DFT results

polar o-HfO<sub>2</sub> co-doped on the cation sublattice with Y (6.25%) and Ta (6.25%) ((001) film at +2% biaxial strain, one quasi-random Hf28Y2Ta2O64 cell, single domain, axis 1 the long one and 3 along the polarization as counted from fluorite) was studied in LDA (remark: not checked against measurements), where its stiffness tensor element c<sub>11</sub> equals 316 GPa, its stiffness tensor element c<sub>22</sub> equals 385 GPa, its stiffness tensor element c<sub>33</sub> equals 356 GPa, its stiffness tensor element c<sub>23</sub> equals 118 GPa, its stiffness tensor element c<sub>13</sub> equals 95 GPa and its stiffness tensor element c<sub>12</sub> equals 107 GPa.